Simulation summary

Formula	System	Theory	E(ε) − E(0) [meV per atom]	Uniaxial tensile stress (negative in compression) [GPa]
matlockite-type BaFBr	+2.4% axial strain in the [110] direction	PET-OMat-S (machine-learned potential)	1.932	0.970